First-principles data

Crystal & Space group & System & Functional & Remark & Result \\
\hline
isolated C⁰–Pd⁰ atom pair & - & lowest-lying state found, rV(r)/(Z_1Z_2) in atomic units & scalar-relativistic r2SCAN & not checked against measurements & screening function at an interatomic distance of 1 Å 0.00731; screening function at an interatomic distance of 1.1 Å 0.00409; screening function at an interatomic distance of 1.2 Å 0.00194; screening function at an interatomic distance of 1.3 Å 0.000489; screening function at an interatomic distance of 1.4 Å -0.000474; screening function at an interatomic distance of 1.5 Å -0.00109 \\
H-passivated Si(111) surface with one H per top-layer Si & - & ordered monolayer of the alkene C13H26 (Si-H* + R-CH=CH2 → Si-CH2CH2R*, R = undecyl) & r2SCAN+rVV10 on rev-vdW-DF2 geometries & not checked against measurements; a small difference, which magnifies errors & ΔE_rxn per additional molecule for a coverage change from 3.13 to 3.91 nm⁻² (exothermic if negative) -2.6 eV; ΔE_rxn per additional molecule for a coverage change from 3.91 to 5.21 nm⁻² (exothermic if negative) -0.2 eV \\
non-polar orthorhombic (Pbcn) ZrO2 with Sc on 12.5% of the cation sites and Ta on 12.5% of the cation sites & - & stress-free, one quasi-random Zr24Sc4Ta4O64 cell & r2SCAN+rVV10 & not checked against measurements & energy above the polar orthorhombic phase (Pca2_1) 67.8 meV per formula unit \\
cubic Mo & No. 229 & unsupported (100) film with a thickness of 3.94 nm, made, number of atomic layers: 25, T: 300 K, transport axis: [011] & RPBE on rescaled r2SCAN geometries & not checked against measurements & Sharvin conductance per width GSh/W at a Fermi-level offset of -0.2 eV 40.5 G₀/nm; Sharvin conductance per width GSh/W at a Fermi-level offset of -0.1 eV 43.8 G₀/nm; Sharvin conductance per width GSh/W at a Fermi-level offset of +0.1 eV 41.6 G₀/nm; Sharvin conductance per width GSh/W at a Fermi-level offset of +0.2 eV 45.2 G₀/nm \\
trigonal Nb₂N & No. 162 & substitutional Ag on the N site, lowest of the nonequivalent sites, elemental-reference or zero-vacancy-energy bounds for the rich limits, equilibrium with other compounds disregarded & optB86b-vdW on r2SCAN geometries & not checked against measurements & solution energy of Ag under Nb-rich conditions, relative to bulk Ag 5.79 eV; solution energy of Ag under N-rich conditions, relative to bulk Ag 8.94 eV \\
tetragonal Al₃Ti & No. 139 & Cᵢ migration, at the energy maximum along the (001) in-plane migration path, 4 Al and 2 Ti around C & r²SCAN & rough, from a coarse k-mesh & relaxation volume 6.8 Å3 \\
Al-doped wurtzite Ga₀.₇₅Sc₀.₂₅N with Al on 25% of cation sites & - & zero stress, single Ga₂₄Sc₁₂Al₁₂N₄₈ SQS, homogeneous polarization switching via the nonpolar h-BN-like phase & PBEsol & not checked against measurements & ferroelectric switching barrier 196.9 meV per formula unit; energy of the switched state relative to the initial state, with the dopant sites unchanged 1.7 meV per formula unit \\
excess Rh atom in non-crystalline Si₃N₄ & - & charge state 0, averaged over cells & HSE06 on r2SCAN geometries & not checked against measurements; a learned potential made the glass; the guest binds to a flaw of the glass in some cells; a lower path may be missing & diffusion barrier for 10 Å of travel starting at the global-minimum site 2.97 eV \\
post-reactive complex in the gas-phase reaction of Co(CH₂CHCH₂)(CO)₃ with HCOOH to give Co(HCOO)(CO)₃ and CH₃CHCH₂ & - & spin multiplicity 1 & ωB97X-D3(BJ) & - & entropy relative to the separated reactants at 298 K and 1 bar -163.6 J/(mol K); Σq_Hirshfeld (atoms of reactant 1) 0.28 e \\
threefold-coordinated Ga with a dangling bond, bonded to two As and one O, near the interface of Al₂O₃ on the Ga-terminated GaAs(001) surface & - & 0.8 Å into the GaAs from interface 1, the upper cation-terminated (001) face of GaAs against Al2O3, total charge 0, reaction: Ga-H + H′2 → Ga-H′ + HH′ & r2SCAN+rVV10 & one path at one site in one model; a doubtful saddle; no saddle lies above both ends; not checked against measurements & transition-state energy relative to the isolated neutral passivated site and gas-phase H₂ 1.57 eV \\
amorphous SiOCN with 11 at.% H (Si₄₀O₄₀N₁₈C₁₀H₁₄ model) & - & reaction Si-C + H2 → Si-H + H-C of one molecule with one Si-C bond, at one 1.93 Å bond picked as typical, with the attacked Si bonded to 1 O, 1 N and 2 C, and the leaving C to 4 Si at angles of 102°, 107° and 113° to the bond & r2SCAN on r2SCAN+rVV10 geometries & not checked against measurements; the glass is a bond-switching model & pre-reactive complex energy relative to the separated reactants (free molecule and empty glass) 1.90 eV \\
monoclinic HfO2 & P21/c & Mo on Hf's site, net spin 1 μB at charge +1 and 2 μB at charge 0 & r²SCAN & the host also self-traps holes; such values missed their lab check & 0 K emission peak width (FWHM) for capture of a VBM hole by the 0 charge state 0.50 eV \\
bromine transfer from adsorbed SiBr₃I to the Si-terminated TiSi(210) surface (b < c < a setting) to form adsorbed SiBr₂I & - & - & optB88-vdW//rev-vdW-DF2 & not checked against measurements & ΔE of reaction with adsorbates at infinite separation -1.99 eV \\
rhombohedral GaInZnO₄ & No. 160 & substitutional Cr on the Zn site, ordered structure, charge state +2, 2 unpaired electrons, free-carrier scattering neglected, defect concentration 1 × 10²⁰ cm⁻³ & PBEsol (partly with r2SCAN force constants) + T-matrix and Boltzmann transport & the same calculation in r2SCAN missed its lab check on dopants that give free carriers; the defect's scattering is probably a little low; leaves out scattering by the defect's spin or reorientation; the real, disordered material conducts heat much less well & ⟨τph-def⁻¹⟩ at 0.5 THz 0.026 ns⁻¹; ⟨τph-def⁻¹⟩ at 1 THz 0.43 ns⁻¹; ⟨τph-def⁻¹⟩ at 1.5 THz 2.9 ns⁻¹; ⟨τph-def⁻¹⟩ at 2 THz 24 ns⁻¹; ⟨τph-def⁻¹⟩ at 3 THz 37 ns⁻¹; ⟨τph-def⁻¹⟩ at 4 THz 65 ns⁻¹ \\
the gas-phase reaction SiMe3Et → SiHMe3 + C2H4 & - & - & CCSD(T)//PBE0-D3(BJ) & not checked against measurements & enthalpy of activation, ΔH‡, at T = 298 K for one step 380.8 kJ mol⁻¹ \\
hydroxylated (101) face of α-cristobalite SiO₂ with 4.9 OH nm⁻² present as single silanols & - & band of the wag of CH2 bonded to C and N (mixed with the umbrella of CH3 bonded to C; 3 modes per cell) at the reacting site after the step O-H* + Hf(NEtMe)4 → O-Hf(NEtMe)3* + HNEtMe, cell area 1.6 nm² & rev-vdW-DF2 & not checked against measurements; the product may have lower forms & infrared intensity per cell for polarization perpendicular to the surface 3.3 km/mol \\